Ca + Tl system (two neutral atoms in free space), lowest electronic state found, the interaction energy over the bare nuclei's repulsion by scalar-relativistic r2SCAN (remark: not checked against measurements) -> V(r)/[Z₁Z₂e²/(4πε₀r)] at a separation of 0.3 Å 0.119, V(r)/[Z₁Z₂e²/(4πε₀r)] at a separation of 0.35 Å 0.0933, V(r)/[Z₁Z₂e²/(4πε₀r)] at a separation of 0.4 Å 0.0736, V(r)/[Z₁Z₂e²/(4πε₀r)] at a separation of 0.45 Å 0.0586, V(r)/[Z₁Z₂e²/(4πε₀r)] at a separation of 0.5 Å 0.0475, V(r)/[Z₁Z₂e²/(4πε₀r)] at a separation of 0.6 Å 0.0323
Na + K system (two neutral atoms in free space), lowest electronic state found, the interaction energy over the bare nuclei's repulsion by scalar-relativistic r2SCAN (remark: not checked against measurements) -> V(r)/[Z₁Z₂e²/(4πε₀r)] at a separation of 0.4 Å 0.134, V(r)/[Z₁Z₂e²/(4πε₀r)] at a separation of 0.45 Å 0.112, V(r)/[Z₁Z₂e²/(4πε₀r)] at a separation of 0.5 Å 0.0921, V(r)/[Z₁Z₂e²/(4πε₀r)] at a separation of 0.6 Å 0.0625, V(r)/[Z₁Z₂e²/(4πε₀r)] at a separation of 0.7 Å 0.0443, V(r)/[Z₁Z₂e²/(4πε₀r)] at a separation of 0.8 Å 0.0329
Rb + Hf system (two neutral atoms in free space), lowest electronic state found, the interaction energy over the bare nuclei's repulsion by scalar-relativistic r2SCAN (remark: not checked against measurements; lacks spin-orbit coupling, which matters here) -> V(r)/[Z₁Z₂e²/(4πε₀r)] at a separation of 1.1 Å 0.00416, V(r)/[Z₁Z₂e²/(4πε₀r)] at a separation of 1.2 Å 0.00301, V(r)/[Z₁Z₂e²/(4πε₀r)] at a separation of 1.3 Å 0.00221, V(r)/[Z₁Z₂e²/(4πε₀r)] at a separation of 1.4 Å 0.00162, V(r)/[Z₁Z₂e²/(4πε₀r)] at a separation of 1.5 Å 0.00120, V(r)/[Z₁Z₂e²/(4πε₀r)] at a separation of 1.6 Å 0.000883
an isolated pair of neutral Be and S atoms, lowest electronic state found, the interaction energy over the bare nuclei's repulsion by scalar-relativistic r2SCAN (remark: not checked against measurements) -> V(r)/[Z₁Z₂e²/(4πε₀r)] at a separation of 0.07 Å 0.634, V(r)/[Z₁Z₂e²/(4πε₀r)] at a separation of 0.1 Å 0.539, V(r)/[Z₁Z₂e²/(4πε₀r)] at a separation of 0.125 Å 0.475, V(r)/[Z₁Z₂e²/(4πε₀r)] at a separation of 0.15 Å 0.422, V(r)/[Z₁Z₂e²/(4πε₀r)] at a separation of 0.2 Å 0.344, V(r)/[Z₁Z₂e²/(4πε₀r)] at a separation of 0.25 Å 0.286
Ne + Ta system (two neutral atoms in free space), lowest electronic state found, the interaction energy over the bare nuclei's repulsion by scalar-relativistic r2SCAN (remark: not checked against measurements; lacks spin-orbit coupling, which matters here) -> V(r)/[Z₁Z₂e²/(4πε₀r)] at a separation of 1.4 Å 0.00177, V(r)/[Z₁Z₂e²/(4πε₀r)] at a separation of 1.5 Å 0.00122, V(r)/[Z₁Z₂e²/(4πε₀r)] at a separation of 1.6 Å 0.000843, V(r)/[Z₁Z₂e²/(4πε₀r)] at a separation of 1.8 Å 0.000390, V(r)/[Z₁Z₂e²/(4πε₀r)] at a separation of 2 Å 0.000190, V(r)/[Z₁Z₂e²/(4πε₀r)] at a separation of 2.2 Å 0.000103
Zr + Cd system (two neutral atoms in free space), lowest electronic state found, the interaction energy over the bare nuclei's repulsion by scalar-relativistic r2SCAN (remark: not checked against measurements) -> V(r)/[Z₁Z₂e²/(4πε₀r)] at a separation of 0.7 Å 0.0242, V(r)/[Z₁Z₂e²/(4πε₀r)] at a separation of 0.8 Å 0.0164, V(r)/[Z₁Z₂e²/(4πε₀r)] at a separation of 0.9 Å 0.0112, V(r)/[Z₁Z₂e²/(4πε₀r)] at a separation of 1 Å 0.00777
O + Cu system (two neutral atoms in free space), lowest electronic state found, the interaction energy over the bare nuclei's repulsion by scalar-relativistic r2SCAN (remark: not checked against measurements) -> V(r)/[Z₁Z₂e²/(4πε₀r)] at a separation of 0.125 Å 0.415, V(r)/[Z₁Z₂e²/(4πε₀r)] at a separation of 0.15 Å 0.359, V(r)/[Z₁Z₂e²/(4πε₀r)] at a separation of 0.2 Å 0.271, V(r)/[Z₁Z₂e²/(4πε₀r)] at a separation of 0.25 Å 0.210, V(r)/[Z₁Z₂e²/(4πε₀r)] at a separation of 0.3 Å 0.169, V(r)/[Z₁Z₂e²/(4πε₀r)] at a separation of 0.35 Å 0.137
an isolated pair of neutral P and Cd atoms, lowest electronic state found, the interaction energy over the bare nuclei's repulsion by scalar-relativistic r2SCAN (remark: not checked against measurements) -> V(r)/[Z₁Z₂e²/(4πε₀r)] at a separation of 0.25 Å 0.187, V(r)/[Z₁Z₂e²/(4πε₀r)] at a separation of 0.3 Å 0.149, V(r)/[Z₁Z₂e²/(4πε₀r)] at a separation of 0.35 Å 0.121, V(r)/[Z₁Z₂e²/(4πε₀r)] at a separation of 0.4 Å 0.0970, V(r)/[Z₁Z₂e²/(4πε₀r)] at a separation of 0.45 Å 0.0784, V(r)/[Z₁Z₂e²/(4πε₀r)] at a separation of 0.5 Å 0.0642
Rh + Ir system (two neutral atoms in free space), lowest electronic state found, the interaction energy over the bare nuclei's repulsion by scalar-relativistic r2SCAN (remark: not checked against measurements) -> V(r)/[Z₁Z₂e²/(4πε₀r)] at a separation of 0.9 Å 0.00736, V(r)/[Z₁Z₂e²/(4πε₀r)] at a separation of 1 Å 0.00490
an isolated pair of neutral P and As atoms, lowest electronic state found, the interaction energy over the bare nuclei's repulsion by scalar-relativistic r2SCAN (remark: not checked against measurements) -> V(r)/[Z₁Z₂e²/(4πε₀r)] at a separation of 0.5 Å 0.0696, V(r)/[Z₁Z₂e²/(4πε₀r)] at a separation of 0.6 Å 0.0469, V(r)/[Z₁Z₂e²/(4πε₀r)] at a separation of 0.7 Å 0.0313, V(r)/[Z₁Z₂e²/(4πε₀r)] at a separation of 0.8 Å 0.0217, V(r)/[Z₁Z₂e²/(4πε₀r)] at a separation of 0.9 Å 0.0156, V(r)/[Z₁Z₂e²/(4πε₀r)] at a separation of 1 Å 0.0113
an isolated pair of neutral Ca and Fe atoms, lowest electronic state found, the interaction energy over the bare nuclei's repulsion by scalar-relativistic r2SCAN (remark: not checked against measurements) -> V(r)/[Z₁Z₂e²/(4πε₀r)] at a separation of 0.2 Å 0.262, V(r)/[Z₁Z₂e²/(4πε₀r)] at a separation of 0.25 Å 0.203, V(r)/[Z₁Z₂e²/(4πε₀r)] at a separation of 0.3 Å 0.157, V(r)/[Z₁Z₂e²/(4πε₀r)] at a separation of 0.35 Å 0.123, V(r)/[Z₁Z₂e²/(4πε₀r)] at a separation of 0.4 Å 0.0978, V(r)/[Z₁Z₂e²/(4πε₀r)] at a separation of 0.45 Å 0.0798
Al + Xe system (two neutral atoms in free space), lowest electronic state found, the interaction energy over the bare nuclei's repulsion by scalar-relativistic r2SCAN (remark: not checked against measurements) -> V(r)/[Z₁Z₂e²/(4πε₀r)] at a separation of 0.6 Å 0.0469, V(r)/[Z₁Z₂e²/(4πε₀r)] at a separation of 0.7 Å 0.0337, V(r)/[Z₁Z₂e²/(4πε₀r)] at a separation of 0.8 Å 0.0240, V(r)/[Z₁Z₂e²/(4πε₀r)] at a separation of 0.9 Å 0.0176, V(r)/[Z₁Z₂e²/(4πε₀r)] at a separation of 1 Å 0.0132, V(r)/[Z₁Z₂e²/(4πε₀r)] at a separation of 1.1 Å 0.0103
Cu + Pb system (two neutral atoms in free space), lowest electronic state found, the interaction energy over the bare nuclei's repulsion by scalar-relativistic r2SCAN (remark: not checked against measurements) -> V(r)/[Z₁Z₂e²/(4πε₀r)] at a separation of 0.8 Å 0.0119, V(r)/[Z₁Z₂e²/(4πε₀r)] at a separation of 0.9 Å 0.00826
Li + Ti system (two neutral atoms in free space), lowest electronic state found, the interaction energy over the bare nuclei's repulsion by scalar-relativistic r2SCAN (remark: not checked against measurements; r2SCAN's free Ti atom has a configuration that isn't the lowest in CCSD(T)) -> V(r)/[Z₁Z₂e²/(4πε₀r)] at a separation of 1.8 Å 0.00153, V(r)/[Z₁Z₂e²/(4πε₀r)] at a separation of 2 Å 0.000136, V(r)/[Z₁Z₂e²/(4πε₀r)] at a separation of 2.2 Å -0.000888
Li + Cd system (two neutral atoms in free space), lowest electronic state found, the interaction energy over the bare nuclei's repulsion by scalar-relativistic r2SCAN (remark: not checked against measurements) -> V(r)/[Z₁Z₂e²/(4πε₀r)] at a separation of 2.4 Å -5.71e-06, V(r)/[Z₁Z₂e²/(4πε₀r)] at a separation of 2.6 Å -0.000231
O + Ag system (two neutral atoms in free space), lowest electronic state found, the interaction energy over the bare nuclei's repulsion by scalar-relativistic r2SCAN (remark: not checked against measurements) -> V(r)/[Z₁Z₂e²/(4πε₀r)] at a separation of 0.5 Å 0.0701, V(r)/[Z₁Z₂e²/(4πε₀r)] at a separation of 0.6 Å 0.0457, V(r)/[Z₁Z₂e²/(4πε₀r)] at a separation of 0.7 Å 0.0300, V(r)/[Z₁Z₂e²/(4πε₀r)] at a separation of 0.8 Å 0.0202, V(r)/[Z₁Z₂e²/(4πε₀r)] at a separation of 0.9 Å 0.0137, V(r)/[Z₁Z₂e²/(4πε₀r)] at a separation of 1 Å 0.00921